r2SCAN meta-GGA predicts that a Zn atom (bonded to 5 O; 3.93 Å from the defect) at an O vacancy holding one H (charge +1; as H on metal; the missing O was bonded to 2 In, 1 Ga and 1 Zn; nearest metals Ga at 1.8 Å, Zn at 2.0 Å, In at 2.5 Å, In at 3.1 Å and In at 3.7 Å) in amorphous InGaZnO$_4$ with a low mass density of 5.24 g cm⁻³ (remark: not checked against measurements; a learned potential made the glass; without the cell's charged background, about 0.2 eV higher per unit of positive charge; with the core hole its sign may differ) has an initial-state Zn 1s binding-energy shift (relative to its element's mean in the defect-free film) of -0.34 eV and an initial-state Zn 1s binding-energy shift (relative to the same atom without the defect) of -0.01 eV.